Calculations on a Mg_Sn center in rutile SnO2 (charge +1, spin 3/2, about Cs symmetry, nucleus: Sn with 6 O at 2.00 to 2.18 Å, 2.18 Å from the atom with the most spin, mean of 2 alike) with DD-PBE0 on HSE06 geometries (remark: a lower, rearranged state exists; the ground state is unsure; the isotropic part lacks core polarization) yield an isotropic ¹¹⁹Sn hyperfine coupling constant A_iso of 40.1 MHz and an A_dip(¹¹⁹Sn) (A∥ = A_iso + 2A_dip) of 1.99 MHz.